Computed values

Task: estimate the PBEsol result for zinc-blende InP in F-43m.
Answer: elastic constant C44 43.27 GPa, Poisson's ratio (Hill average) 0.292, Vickers hardness (empirical estimate) 4.873 GPa, longitudinal speed of sound in a polycrystal 4.799 km/s, transverse speed of sound in a polycrystal 2.599 km/s and elastic Debye temperature 294.0 K
Experimentally, it has a C44 of 44.2 GPa (zinc-blende, single crystal, 298 K, average of three measurements, ultrasound velocity), a Poisson's ratio of 0.36, a microindentation hardness of 4.1 GPa, a longitudinal speed of sound of 5.16 km/s, a transverse speed of sound of 3.103 km/s (zincblende, 300 K, one of two shear modes) and a Debye temperature of 321 K (zincblende, 0 K).

Q: What does SevenNet-0 (machine-learned potential) give for HfTi2C3 in P-3m1, no. 164?
A: The elastic constant C44 is 168.9 GPa, the Poisson's ratio (Hill average) is 0.265, the longitudinal speed of sound in a polycrystal is 7.540 km/s, the transverse speed of sound in a polycrystal is 4.263 km/s and the elastic Debye temperature is 633.5 K.